First-principles data

compound; space group; theory; g(EF) [per eV per atom]
AlVZr₂N; P4/mmm; r2SCAN; 0.74
Ga₄Ag₈Mg; C2/m; r2SCAN; 0.27